With r²SCAN+rVV10, we obtain for HfCl4 adsorbed on a full inhibitor layer of acetic acid (bound by AcOH + OH* → C2H3O2* + H2O; 5.4 per nm²) on a-Al₂O₃ with a surface OH coverage of 7.2 per nm² (1.11 nm² cell) (remark: one patch of a glass that a learned potential made; the reference layer relaxed to a lower form; the slab has a lower form) a shortest distance from the molecule's Hf to an inhibitor's O of 2.19 Å, a height of the precursor's Hf above the undisturbed layer's top heavy atom of 1.0 Å and a net Bader charge of the adsorbed molecule of -0.09 e.
Calculations on HfCl4 adsorbed on a full inhibitor layer of methanesulfonic acid (bound by MeSO3H → CH3SO3* + ½ H2; 5.4 per nm²) on bare Cu(111) (1.48 nm² cell) with r²SCAN+rVV10 (remark: the reference layer relaxed to a lower form) yield a shortest distance from the molecule's Hf to an inhibitor's O of 2.21 Å, a height of the precursor's Hf above the undisturbed layer's top heavy atom of 2.2 Å and a net Bader charge of the adsorbed molecule of -0.07 e.
Calculations on tetrakis(dimethylamido)hafnium adsorbed on a full inhibitor layer of acetylacetone (enol) (bound by Hacac + OH* → C5H7O2* + H2O; 4.1 per nm²), less one molecule per cell, on amorphous MoO3 with 4.1 OH per nm² (a model of molybdenum's native oxide) (1.46 nm² cell) with r²SCAN+rVV10 (remark: one patch of a glass that a learned potential made; the inhibitor has turned some surface atoms into loose molecules, and may etch) yield a shortest distance from the molecule's Hf to an inhibitor's O of 2.23 Å, a shortest distance from the molecule's N to the surface's Mo of 2.17 Å, a shortest distance from the molecule's Hf to the surface's O of 2.20 Å, a height of the precursor's Hf above the undisturbed layer's top heavy atom of 0.4 Å and a net Bader charge of the adsorbed molecule of 0.38 e.
With r²SCAN+rVV10, we obtain for tetrakis(dimethylamido)hafnium adsorbed on a full inhibitor layer of butylphosphonic acid (bound by BuPO3H2 + OH* → PC4H10O3* + H2O; 3.4 per nm²), less one molecule per cell, on amorphous TiO2 with 4.1 OH per nm² (1.46 nm² cell) (remark: a better pose may have been missed; one patch of a glass that a learned potential made; the adsorbed precursor has a lower state, perhaps behind a barrier; the reference layer relaxed to a lower form) a shortest distance from the molecule's Hf to an inhibitor's O of 2.44 Å, a height of the precursor's Hf above the undisturbed layer's top heavy atom of 1.7 Å and a net Bader charge of the adsorbed molecule of 0.08 e.
With r²SCAN+rVV10, we obtain for HfCl4 adsorbed on a full inhibitor layer of acetic acid (bound by AcOH → C2H3O2* + ½ H2; 7.4 per nm²) on clean tungsten (110) surface (1.48 nm² cell) a shortest distance from the molecule's Hf to an inhibitor's O of 2.20 Å, a height of the precursor's Hf above the undisturbed layer's top heavy atom of 2.5 Å and a net Bader charge of the adsorbed molecule of -0.09 e.
With r²SCAN+rVV10, we obtain for tetraisopropoxohafnium adsorbed on a full inhibitor layer of acetic acid (bound by AcOH + NH2* → C2H3O2* + NH3; 4.3 per nm²) on amorphous Si₃N₄, surface groups: 4.3 NH₂/nm² + 4.3 NH/nm² (1.16 nm² cell) (remark: crowded by its periodic images; one patch of a glass that a learned potential made; the slab has a lower form) a shortest distance from the molecule's Hf to an inhibitor's O of 2.39 Å, a height of the precursor's Hf above the undisturbed layer's top heavy atom of 1.4 Å and a net Bader charge of the adsorbed molecule of 0.00 e.
With r²SCAN+rVV10, we obtain for tetrakis(dimethylamido)hafnium adsorbed on a full inhibitor layer of acetic acid (bound by AcOH + OH* → C2H3O2* + H2O; 3.9 per nm²), less one molecule per cell, on a-Ta₂O₅ with a surface OH coverage of 4.7 per nm² (1.27 nm² cell) (remark: one patch of a glass that a learned potential made; the slab has a lower form) a shortest distance from the molecule's Hf to an inhibitor's O of 2.25 Å, a height of the precursor's Hf above the undisturbed layer's top heavy atom of -0.6 Å and a net Bader charge of the adsorbed molecule of 0.04 e.
With r²SCAN+rVV10, we obtain for tetrakis(dimethylamido)hafnium adsorbed on a full inhibitor layer of methanesulfonic acid (bound by MeSO3H + OH* → CH3SO3* + H2O; 3.4 per nm²) on a-SiO₂ with a surface OH coverage of 4.1 per nm² (1.45 nm² cell) (remark: one patch of a glass that a learned potential made; the adsorbed precursor has a lower state, perhaps behind a barrier; the slab has a lower form) a shortest distance from the molecule's Hf to an inhibitor's O of 2.51 Å, a height of the precursor's Hf above the undisturbed layer's top heavy atom of 1.5 Å and a net Bader charge of the adsorbed molecule of 0.05 e.
Calculations on tetrakis(dimethylamido)hafnium adsorbed on a full inhibitor layer of acetic acid (bound by AcOH + OH* → C2H3O2* + H2O; 3.4 per nm²) on amorphous WO₃ surface bearing 4.1 OH groups per square nanometer, a model of the native oxide on W metal (1.46 nm² cell) with r²SCAN+rVV10 (remark: may be too low, as electrons probably enter the slab's coarsely sampled conduction band; one patch of a glass that a learned potential made) yield a shortest distance from the molecule's Hf to an inhibitor's O of 2.34 Å, a shortest distance from the molecule's Hf to the surface's O of 2.22 Å, a height of the precursor's Hf above the undisturbed layer's top heavy atom of 0.2 Å and a net Bader charge of the adsorbed molecule of 0.89 e.